Relaxed structures from a DFT study of Co on B's site in BN (F-43m)

They can include metastable forms, forms that only their symmetry keeps from distorting, and reference structures, such as a clean host or a free molecule. Many lattices were held, and may come from another functional. Learned potentials proposed many of the starting structures, and made any amorphous part.

A supercell with the defect (107 B, 1 Co and 108 N atoms, net moment 2 μB), relaxed in HSE06:
216
Lattice="0 10.8294 0 -10.8294 0 0 0 0 10.8294" pbc="T T T"
B -3.604 -0.001 0.001
B -9.005 1.844 0.018
B -5.414 1.805 0
B -7.209 3.621 0.002
B -3.618 3.618 -0.001
B 0.001 3.618 0
B -9.021 5.415 0
B -5.415 5.414 0.001
B -1.808 5.415 0
B -3.621 7.208 0.003
B -0.001 7.213 -0.001
B -5.415 9.025 0
B -1.825 8.987 0.023
Co -10.825 10.822 0.01
N -6.318 0.903 0.903
N -2.697 0.897 0.9
N -8.098 2.735 0.908
N -4.511 2.707 0.903
N -0.901 2.719 0.906
N -9.925 4.516 0.905
N -6.311 4.517 0.904
N -2.711 4.514 0.904
N -8.119 6.315 0.903
N -4.519 6.312 0.904
N -0.905 6.313 0.905
N -9.93 8.113 0.903
N -6.319 8.123 0.902
N -2.733 8.093 0.909
N -8.134 9.933 0.897
N -4.512 9.926 0.903
N -9.834 1.052 1.037
N -1.009 9.781 1.047
B -9.01 0.021 1.838
B -5.415 0 1.805
B -7.21 1.813 1.811
B -3.606 1.803 1.805
B -9.018 3.625 1.815
B -5.412 3.611 1.807
B -1.807 3.616 1.808
B -7.216 5.417 1.807
B -3.614 5.413 1.808
B 0 5.415 1.809
B -9.024 7.216 1.806
B -5.419 7.218 1.807
B -1.813 7.204 1.816
B -7.225 9.026 1.803
B -3.621 9.017 1.813
B -1.825 10.806 1.842
B -10.818 1.852 1.851
B -0.017 8.979 1.85
N -8.102 0.91 2.731
N -4.512 0.902 2.708
N -0.902 0.904 2.719
N -9.924 2.744 2.743
N -6.312 2.711 2.711
N -2.707 2.707 2.708
N -8.116 4.519 2.712
N -4.513 4.511 2.709
N -0.905 4.516 2.712
N -9.926 6.314 2.712
N -6.317 6.318 2.709
N -2.714 6.31 2.713
N -8.123 8.122 2.707
N -4.519 8.118 2.712
N -0.907 8.085 2.744
N -9.93 9.926 2.717
N -6.318 9.927 2.707
N -2.733 9.92 2.736
B -7.211 0.002 3.619
B -0.001 0 3.617
B -9.019 1.816 3.624
B -5.412 1.806 3.611
B -1.807 1.806 3.615
B -10.828 3.626 3.626
B -7.216 3.613 3.613
B -3.611 3.609 3.611
B -9.022 5.417 3.613
B -5.415 5.415 3.611
B -1.808 5.412 3.614
B -7.219 7.22 3.61
B -3.615 7.216 3.613
B -0.003 7.203 3.626
B -9.024 9.024 3.614
B -5.419 9.023 3.611
B -1.812 9.014 3.625
B -3.621 10.826 3.621
N -9.925 0.905 4.516
N -6.311 0.904 4.516
N -2.712 0.903 4.516
N -8.116 2.713 4.518
N -4.512 2.708 4.513
N -0.904 2.712 4.516
N -9.925 4.52 4.52
N -6.315 4.513 4.514
N -2.71 4.511 4.513
N -8.119 6.317 4.512
N -4.514 6.315 4.514
N -0.905 6.309 4.521
N -9.926 8.118 4.516
N -6.317 8.121 4.512
N -2.714 8.116 4.519
N -8.119 9.926 4.514
N -4.519 9.925 4.517
N -0.905 9.924 4.516
B -9.021 0 5.414
B -5.415 0 5.415
B -1.808 -0.001 5.415
B -7.215 1.807 5.416
B -3.613 1.806 5.414
B 0 1.809 5.414
B -9.021 3.614 5.416
B -5.414 3.61 5.415
B -1.808 3.613 5.414
B -7.218 5.415 5.415
B -3.612 5.414 5.415
B 0 5.414 5.415
B -9.022 7.216 5.413
B -5.415 7.218 5.415
B -1.809 7.215 5.417
B -7.216 9.023 5.413
B -3.615 9.022 5.417
B 0 9.021 5.414
N -8.117 0.904 6.313
N -4.517 0.903 6.315
N -0.904 0.905 6.313
N -9.924 2.712 6.313
N -6.316 2.708 6.318
N -2.712 2.711 6.313
N -8.119 4.513 6.317
N -4.513 4.513 6.317
N -0.904 4.518 6.311
N -9.925 6.31 6.31
N -6.315 6.316 6.316
N -2.71 6.316 6.318
N -8.116 8.117 6.311
N -4.513 8.12 6.318
N -0.905 8.117 6.313
N -9.925 9.925 6.313
N -6.311 9.926 6.313
N -2.712 9.925 6.315
B -3.618 0.001 7.211
B 0.001 0 7.211
B -9.021 1.807 7.213
B -5.416 1.806 7.219
B -1.809 1.813 7.207
B -7.218 3.61 7.219
B -3.613 3.612 7.218
B 0 3.625 7.205
B -9.021 5.413 7.216
B -5.414 5.414 7.219
B -1.808 5.416 7.217
B -10.828 7.203 7.203
B -7.216 7.217 7.217
B -3.611 7.219 7.22
B -9.018 9.015 7.205
B -5.412 9.023 7.219
B -1.808 9.022 7.213
B -7.209 10.828 7.209
N -9.925 0.906 8.108
N -6.316 0.903 8.122
N -2.724 0.907 8.101
N -8.121 2.708 8.121
N -4.515 2.71 8.12
N -0.903 2.739 8.09
N -9.924 4.516 8.117
N -6.316 4.512 8.121
N -2.712 4.516 8.118
N -8.116 6.312 8.117
N -4.513 6.317 8.121
N -0.904 6.313 8.118
N -9.925 8.087 8.086
N -6.312 8.119 8.119
N -2.708 8.121 8.122
N -8.099 9.922 8.095
N -4.512 9.927 8.122
N -0.902 9.923 8.109
B -5.414 0 9.025
B -1.818 0.011 8.992
B -7.222 1.805 9.025
B -3.617 1.809 9.02
B -0.003 1.849 8.98
B -9.021 3.617 9.022
B -5.416 3.61 9.024
B -1.808 3.622 9.016
B -7.215 5.414 9.023
B -3.613 5.415 9.023
B 0 5.415 9.021
B -9.02 7.206 9.014
B -5.412 7.219 9.023
B -1.807 7.214 9.024
B -10.82 8.979 8.977
B -7.21 9.019 9.017
B -3.606 9.024 9.026
B -9.006 10.813 8.986
N -0.979 1.032 9.795
N -9.837 9.795 9.778
N -8.131 0.9 9.93
N -4.511 0.903 9.927
N -9.925 2.721 9.924
N -6.316 2.708 9.927
N -2.724 2.727 9.922
N -8.117 4.516 9.926
N -4.517 4.515 9.926
N -0.904 4.516 9.925
N -9.925 6.314 9.924
N -6.312 6.314 9.926
N -2.712 6.314 9.926
N -8.103 8.1 9.92
N -4.513 8.121 9.927
N -0.903 8.111 9.925
N -6.318 9.927 9.926
N -2.698 9.929 9.932
B -7.225 0.001 10.828
B -1.817 1.836 10.818
B -7.211 7.211 10.827
B -9.011 8.993 10.81

A supercell with the defect (107 B, 1 Co and 108 N atoms, net moment 4 μB), relaxed in HSE06:
216
Lattice="0 10.8294 0 -10.8294 0 0 0 0 10.8294" pbc="T T T"
Co -10.828 0 -0.001
B -7.217 0 0
B -3.612 0 0
B -8.994 1.836 0.017
B -5.415 1.807 0
B -7.208 3.621 0.002
B 0 3.612 0
B -9.023 5.415 0
B -5.415 5.415 0
B -1.807 5.415 0
B -3.622 7.208 0.002
B 0 7.217 0
B -5.415 9.022 0
B -1.836 8.994 0.017
N -6.315 0.904 0.904
N -2.71 0.901 0.902
N -8.096 2.734 0.908
N -4.514 2.71 0.903
N -0.901 2.71 0.902
N -9.925 4.514 0.904
N -6.312 4.518 0.904
N -2.71 4.514 0.903
N -8.12 6.315 0.903
N -4.518 6.312 0.904
N -0.904 6.315 0.904
N -9.929 8.119 0.902
N -6.315 8.119 0.903
N -2.734 8.096 0.908
N -8.119 9.929 0.902
N -4.514 9.925 0.904
N -9.798 1.031 1.048
N -1.031 9.799 1.048
B -8.988 0.017 1.846
B -5.415 0 1.807
B -10.813 1.841 1.845
B -7.207 1.812 1.814
B -3.612 1.806 1.806
B -9.018 3.623 1.814
B -5.413 3.613 1.807
B -1.806 3.612 1.806
B -7.217 5.417 1.807
B -3.613 5.413 1.807
B 0 5.415 1.807
B -9.024 7.218 1.806
B -5.417 7.217 1.807
B -1.812 7.206 1.814
B -7.218 9.024 1.806
B -3.623 9.017 1.814
B -0.017 8.988 1.845
B -1.841 10.812 1.845
N -8.091 0.907 2.74
N -4.514 0.904 2.71
N -0.903 0.903 2.717
N -9.922 2.738 2.74
N -6.311 2.712 2.712
N -2.708 2.708 2.708
N -8.117 4.518 2.712
N -4.512 4.512 2.709
N -0.904 4.515 2.71
N -9.926 6.315 2.71
N -6.317 6.317 2.709
N -2.712 6.311 2.712
N -8.122 8.122 2.708
N -4.518 8.117 2.712
N -0.907 8.091 2.739
N -9.927 9.926 2.717
N -6.315 9.926 2.71
N -2.738 9.922 2.739
B -7.206 0.002 3.624
B 0 0 3.616
B -9.016 1.813 3.625
B -5.413 1.807 3.613
B -1.807 1.807 3.615
B -10.828 3.624 3.624
B -7.216 3.613 3.613
B -3.611 3.61 3.61
B -9.022 5.417 3.613
B -5.415 5.415 3.611
B -1.808 5.412 3.613
B -7.219 7.219 3.61
B -3.614 7.216 3.613
B -0.002 7.206 3.624
B -9.023 9.023 3.615
B -5.417 9.022 3.613
B -1.813 9.016 3.625
B -3.624 10.827 3.624
N -9.925 0.905 4.516
N -6.31 0.904 4.519
N -2.712 0.904 4.515
N -8.116 2.713 4.519
N -4.513 2.71 4.512
N -0.904 2.712 4.516
N -9.925 4.519 4.519
N -6.316 4.514 4.513
N -2.71 4.513 4.512
N -8.12 6.317 4.512
N -4.514 6.316 4.513
N -0.904 6.31 4.519
N -9.926 8.118 4.515
N -6.317 8.12 4.512
N -2.713 8.116 4.519
N -8.118 9.925 4.515
N -4.519 9.925 4.519
N -0.905 9.925 4.516
B -9.021 0 5.415
B -5.415 0 5.415
B -1.808 0 5.415
B -7.216 1.808 5.417
B -3.614 1.808 5.413
B 0 1.808 5.415
B -9.022 3.614 5.417
B -5.415 3.611 5.415
B -1.808 3.614 5.413
B -7.218 5.415 5.415
B -3.611 5.415 5.415
B 0 5.415 5.415
B -9.022 7.216 5.413
B -5.415 7.218 5.415
B -1.808 7.216 5.417
B -7.216 9.022 5.413
B -3.614 9.022 5.417
B 0 9.021 5.415
N -8.118 0.904 6.314
N -4.519 0.904 6.311
N -0.905 0.905 6.314
N -9.925 2.711 6.314
N -6.317 2.71 6.317
N -2.713 2.713 6.311
N -8.12 4.513 6.317
N -4.514 4.514 6.316
N -0.904 4.519 6.311
N -9.925 6.31 6.311
N -6.316 6.316 6.316
N -2.71 6.317 6.317
N -8.116 8.116 6.311
N -4.513 8.12 6.317
N -0.904 8.118 6.314
N -9.925 9.925 6.314
N -6.31 9.925 6.311
N -2.712 9.925 6.314
B -3.624 0.002 7.206
B 0 0 7.213
B -9.023 1.807 7.215
B -5.417 1.807 7.217
B -1.813 1.813 7.205
B -7.219 3.61 7.219
B -3.614 3.613 7.216
B -0.002 3.624 7.205
B -9.022 5.412 7.217
B -5.415 5.415 7.219
B -1.808 5.417 7.217
B -10.828 7.205 7.205
B -7.216 7.216 7.216
B -3.611 7.219 7.219
B -9.016 9.016 7.205
B -5.413 9.022 7.217
B -1.807 9.023 7.215
B -7.206 10.827 7.205
N -9.927 0.903 8.113
N -6.315 0.904 8.119
N -2.738 0.907 8.09
N -8.122 2.708 8.122
N -4.518 2.712 8.117
N -0.907 2.738 8.09
N -9.926 4.514 8.119
N -6.317 4.512 8.121
N -2.712 4.518 8.117
N -8.117 6.311 8.117
N -4.512 6.317 8.121
N -0.904 6.315 8.119
N -9.922 8.091 8.09
N -6.311 8.117 8.117
N -2.708 8.122 8.122
N -8.091 9.922 8.09
N -4.514 9.926 8.119
N -0.903 9.926 8.113
B -5.415 0 9.022
B -1.841 0.017 8.984
B -7.218 1.806 9.024
B -3.623 1.812 9.016
B -0.017 1.841 8.984
B -9.024 3.612 9.024
B -5.417 3.613 9.023
B -1.812 3.623 9.016
B -7.217 5.412 9.023
B -3.613 5.417 9.023
B 0 5.415 9.022
B -9.018 7.206 9.016
B -5.413 7.217 9.023
B -1.806 7.218 9.024
B -10.813 8.988 8.984
B -7.207 9.017 9.016
B -3.612 9.023 9.024
B -8.988 10.812 8.984
N -1.031 1.03 9.782
N -9.798 9.798 9.781
N -8.119 0.901 9.928
N -4.514 0.904 9.925
N -9.929 2.71 9.928
N -6.315 2.71 9.926
N -2.734 2.734 9.922
N -8.119 4.514 9.926
N -4.518 4.518 9.926
N -0.904 4.514 9.925
N -9.925 6.315 9.925
N -6.312 6.311 9.926
N -2.71 6.315 9.926
N -8.096 8.096 9.921
N -4.514 8.119 9.926
N -0.901 8.119 9.928
N -6.315 9.925 9.925
N -2.71 9.929 9.928
B -1.836 1.836 10.813
B -3.622 3.621 10.828
B -7.208 7.208 10.828
B -8.994 8.993 10.813
